Computed values

formula  system  theory  remark  total-energy change per pair of compensating surface charges, relative to the bare film, with H2O consumed (negative if favored) [eV]
free-standing (011) slab of polar orthorhombic (Pca21) Hf0.5Zr0.5O2 with 4 cation layers  polar axis c, Hf and Zr in alternate planes, with 1 × (OH⁻ added on the positive face and H⁺ added on the negative face) per 37 Å² cell  r2SCAN on r2SCAN+rVV10 geometries  not checked against measurements; the bare film is only metastable  -3.269